Ir1 O4 Ru1 (space group P$\bar{4}$2$_{1}$m), neutral Ru-on-Ir antisite defect, 24-atom cell, chemical potentials of the pure elements | MACE-MPA-0 (machine-learned potential) | formation energy E$_{f}$ -0.7 eV